Hf1 O6 Si2 in C222, no. 21 (under 3 GPa) was studied in GGA-PBEsol, where its m_e* equals 0.56 mₑ. the Ir-Co compound IrCo7 in P-6m2, no. 187 ((0001)-plane biaxial strain: +3%) was studied in GGA-PBEsol, where its average volume per atom equals 12 Å³/atom. Within DFT-LDA, the Pd-Ni compound PdNi in R-3m, no. 166 (initially CuPt-type) is found to have an electronic DOS in a window of about ±0.2 eV centered on the Fermi energy of 1.750 states/eV per atom, an average band velocity magnitude at E_F of 2.772 10⁵ m/s, a spin polarization ratio near the Fermi energy of -75.00 % and a maximum site-projected spin moment of 0.804 μB. CdZnW2O8 in P2 (+1.6% uniaxial strain along [001]) was studied in GGA-PBE, where its a equals 4.883 angstrom, its b equals 5.924 angstrom, its c equals 5.131 angstrom, its density ρ equals 7.536 g/cc, its average nearest-neighbor distance equals 1.909 angstrom and its shortest W–X distance (X in the first shell) equals 1.802 angstrom. the tungsten tin selenide WSnSe4 in P3m1, no. 156 was studied in rev-vdW-DF2, where its average volume per atom equals 24 Å³/atom. AgNi2Sn in F-43m was studied in MACE-MPA-0 (machine-learned potential), where its average volume per atom equals 15 Å³/atom. Cd2ZnO3 in Imm2 was studied in SevenNet-0+D3(BJ) (machine-learned potential), where its softest optical mode frequency at q = 0 (negative if unstable) equals 62.05 cm⁻¹. Within r²SCAN, Ti3Nb2N5 in Immm (+2% biaxial strain in the (001) plane) is found to have a computed band gap of 0.0 eV. NiRu in R-3m was studied in CHGNet 0.3.0 (machine-learned potential), where its average volume per atom equals 13 Å³/atom. Within PBE+D3(BJ), tungsten(IV) sulfide in P63/mmc, no. 194 ((0001)-plane biaxial strain: -3%) is found to have a strain perpendicular to the (0001) plane of 1.027 %. L12 LaSn3 in Pm-3m (+2.25% uniaxial strain along [001], other dimensions held) was studied in DFT-LDA (remark: without LO-TO splitting), where its ω_max(Γ) equals 144 cm⁻¹. As1 Cl1 La1 Tl1 in R3m, no. 160 was studied in PET-OMAD-S (machine-learned potential), where its K_0 equals 22 GPa.